DFT results

Within DFT-PBEsol, CsPbInCl6 (P312, #149) (-0.8% uniaxial strain along [11-20]) (remark: without LO-TO splitting) is found to have a top optical phonon of 256 cm-1. Within optB88-vdW, rutile molybdenum dioxide (+3.6% shear strain between [110] and [001]) is found to have a density of states within about 0.2 eV of the Fermi level of 0.438 states/eV per atom, a spin polarisation near the Fermi level of 36.28 % and a largest spin moment on one atom of 1.802 μB.